Simulation summary

- LiCrV(P₂O₇)₂ (P1): r2SCAN+U electron band mass 5.50 m₀
- C₁₆H₁₄F₃NO₃ (P1̄): r2SCAN+rVV10 electron band mass 3.90 m₀
- TbFe(CN)₆·4H₂O (Cmcm): r2SCAN+rVV10 electron band mass 5.30 m₀
- C₁₂H₃₄Cl₂N₄O₂P₂Pt (P1̄): r2SCAN+rVV10 electron band mass 2.90 m₀
- CsPr₂Ag₃Te₅ (Cmcm): r2SCAN+rVV10 electron band mass 0.51 m₀
- BaInF₅ (P2₁/c): r2SCAN electron band mass 0.63 m₀
- LaCeAg₂O₂Te₂ (P4mm): r2SCAN electron band mass 7.40 m₀
- Ba₃CeCrS₆ (R3̄c): r2SCAN+rVV10 electron band mass 2.30 m₀
- C₉H₃DyO₆ (P4₃22): r2SCAN+rVV10 electron band mass 14.00 m₀
- C₅H₄O₂N₂ (P2₁/m): r2SCAN+rVV10 electron band mass 3.50 m₀
- Ca4Si2O7F2 (P21/c): r2SCAN electron band mass 0.54 m₀
- hafnium tetraiodide (HfI₄) (C2/c): r2SCAN+rVV10 electron band mass 2.00 m₀